Computed values

β-Si₃N₄(0001) (6.0 NH₂/nm², 6.0 NH/nm²), C atom (in a molecule with no bond to the surface; bonded to 3 H and N; one of 4 alike) of intact adsorbed Hf(NEtMe)4, θ = 0.67 nm⁻² by PBEsol ΔSCF on r2SCAN+rVV10 geometries (remark: not checked against measurements) → C 1s binding-energy shift relative to gas-phase Hf(NEtMe)4 (C bonded to 3 H and N), averaged over 4 atoms of this kind -1.20 eV
N on Si's site with added H near the interface of pseudomorphic Si0.75Ge0.25 on Si(001), 0.3 Å from interface 1 on the Si side by r²SCAN (remark: one site in one model; not checked against measurements) → energy released on binding a free H atom, with the defect in charge state 0 both before and after 2.95 eV, H binding energy Eb (free-atom reference, EF at the Si₀.₇₅Ge₀.₂₅ VBM, positive = bound) 2.95 eV, Eb vs. free H atom (EF = Ev + Eg/2 in Si₀.₇₅Ge₀.₂₅, > 0 if bound) 2.95 eV, H removal energy referenced to the free atom at EF = Ev + Eg of Si₀.₇₅Ge₀.₂₅ (positive if bound) 2.78 eV
S substituting for Si at the coincidence interface of C54 TiSi₂(001) with N-terminated TiN(111), interfacial area of 1.38 nm² per solute, 7:19 surface-cell matching, rotated 4.2°, strains of -3.1% and -3.6% applied to TiN, a the shortest and c the longest lattice axis by r²SCAN (remark: not checked against measurements; an idealized interface, with no sites tried inside the TiN; may depend strongly on the coverage; the host has moments that may be an artifact; the conductor would break within itself first; the fracture surfaces are metastable) → free-surface segregation energy (substitutional, bulk TiSi₂ reference, solute on the TiSi₂ fracture face, negative = binding) -2.86 eV
the reaction HCl* → Cl* + H* on Si-terminated MnP-type RhSi(011) (axes b < a < c) precovered with 15.2 F per nm², 1.58 nm² cell by r2SCAN+rVV10//rev-vdW-DF2 (remark: the same calculation in rev-vdW-DF2 missed its lab check on clean surfaces' barriers; the layer has a lower arrangement that the search missed; the surface itself rearranges; the layer rearranges into a lower form than its reference; may include a further rebuilding of the surface; the layer is metastable; only an estimate, as no saddle converged; a reactant or product has no intact minimum) → apparent activation energy relative to the gas-phase reactant -0.08 eV, transition-state energy relative to that on the clean surface, both referenced to the gas phase 0.18 eV
bare monoclinic ZrO2(-111), Ti atom (in C9H21O3Ti; bonded to 3 O, and to 2 O of the surface) of reacted Ti(OiPr)4 (split into C9H21O3Ti (on O and Zr) and C3H7O (on Zr)), coverage 0.56 per nm² by r2SCAN on r2SCAN+rVV10 geometries (remark: other products may be lower; less sure, as electrons probably drifted into a level that the hole pulls down) → Bader charge on Ti in the core-hole state, including the charge of the hole 2.02 e, gain in QTAIM electron population of the adsorbate due to the core hole (exaggerates the charge transfer) 0.51
hydroxylated (0001)-oriented wurtzite ZnO surface with 5.6 × 10¹⁴ bridging OH/cm², band of the symmetric Mo-O stretch of O bonded to Mo and Zn (one mode per cell) at the reacting site after the step O-H* + MoO2Cl2 → O-MoO2Cl* + HCl, slab model with a cell area of 1.1 nm² by rev-vdW-DF2 (remark: the slab has an unscreened polarization field; the product may have lower forms) → mean length of the bonds involved in the stretch 1.794 Å
bare Pt(111), surface Pt atom (bonded to 9 Pt, and to C and Ni of the adsorbate; 0.2 Å above the adsorbate-free surface's top heavy atom; one of 2 alike) beside the adsorbed product of the step Ni(CO)4 → Ni(CO)3* + CO*, coverage 0.94 per nm² by r2SCAN ΔSCF on r2SCAN+rVV10 geometries (remark: its lab check passed, but had no case like this; the program warned about the relaxation's electronic state; the product may have lower forms) → BE(Pt 4f7/2) relative to the Fermi edge with single-line experimental calibration 71.89 eV, Pt 4f7/2 binding energy shift relative to the substrate peak 0.83 eV, initial-state contribution to the Pt 4f7/2 core-level shift relative to the substrate peak 0.50 eV, Pt 4f7/2 XPS shift due to final-state effects, measured from the substrate's own peak 0.33 eV
V_O near the amorphous-Al₂O₃/ZnO(112̄0) interface, interface 1, 5.5 Å into ZnO, 4×Zn coordination by TASK (remark: one site in one model; shallow levels aren't counted) → thermodynamically stable charge state for EF at the ZnO valence band maximum 2 e, equilibrium charge state with EF at the conduction band edge of ZnO 0.00 e
reaction in water of the H₂PO₄⁻ anion with the silicon nitride model compound Si(NH₂)₂(OH)-N(SiH₃)₂ to break the Si–N bond, associative pathway, 3 additional explicit waters, etchant concentration 1 mol/L by PBE0-D3(BJ)/SMD//B3LYP-D4 (remark: this method missed its lab check; ωB97M-V's Si-N barriers are far below those from measured etch rates) → activation free energy at 25 °C (largest rise from the reactants or any earlier minimum) 37.0 kJ/mol, decadic logarithm of the Eyring–Polanyi rate per bond in s⁻¹ at 25 °C with etchant at 1 mol dm⁻³ 6.3
H₂* → 2 H* on the (112) facet of tetragonal WSi₂, Si-terminated and precovered with 8.0 Cl per nm², periodic surface cell of 1.24 square nanometres by harmonic transition-state theory on optB88-vdW//rev-vdW-DF2 (remark: the same calculation in rev-vdW-DF2 missed its lab check on clean surfaces' barriers; the surface itself rearranges; the layer has a lower arrangement that the search missed; may include a further rebuilding of the surface; the saddle is mainly another motion than the bond's breaking) → decadic logarithm of the forward rate coefficient in s⁻¹ at 200 °C 2.7, decadic logarithm of the forward rate coefficient in s⁻¹ at 300 °C 4.0, decadic logarithm of the forward rate coefficient in s⁻¹ at 400 °C 4.9
amorphous gallium-zinc oxide (2:1 Ga:Zn), O atom (neighbours Ga at 1.83 Å (which has 4 O), Zn at 1.86 Å (4 O), Zn at 1.95 Å (4 O)), defect-free, melt-quenched sample 6, broadened by 1 eV, energy scale aligned to the experimental peak of ZnO by LAK with a full core hole on r2SCAN geometries (remark: such values missed their lab check; a learned potential made the glass) → O K-edge onset energy (σ = 0.25 Mb) 532.13 eV, center of mass of the O K-edge XAS spectrum between 528 and 548 eV 538.78 eV, O K-edge XAS peak position (1st of 3 peaks) 533.6 eV, energy of the 2nd of 3 peaks in the O K-edge XANES 536.1 eV, position of the 3rd of 3 oxygen K-edge X-ray absorption peaks 538.4 eV
(101) surface of α-cristobalite SiO₂ with a single-silanol density of 4.9 nm⁻², O atom (in C8H24N4O3Ta; bonded to H and O) of the adsorbed product of the step O-Ta(NMe2)4* + O3 → O-Ta(NMe2)3(NMeCH2-OOOH)* (earlier: Ta(NMe2)5 binds at O-H and loses NMe2 as HNMe2), θ = 0.61 nm⁻² by r2SCAN ΔSCF on r2SCAN+rVV10 geometries (remark: its lab check passed, but had no case like this; the product may have lower forms) → initial-state contribution to the O 1s core-level shift relative to the substrate peak 1.81 eV